When Hf-doped GaN (P63mc, 6.25% of Ga sites substituted, 2.7×10²¹ cm⁻³) (periodic charge-neutral doping, pristine r2SCAN lattice constants, SOC not included) is calculated with HSE06 on r2SCAN geometries (remark: not checked against measurements), the mean energy of the second-lowest Hf d level in the conduction band (above the valence band edge) is 5.40 eV, the bottom of the second-lowest Hf d level in the conduction band (above the valence band edge) is 5.03 eV, the top of the second-lowest Hf d level in the conduction band (above the valence band edge) is 5.57 eV, the filling of the second-lowest Hf d level in the conduction band is 0.0 % and the share on Hf of the second-lowest Hf d level in the conduction band is 48 %.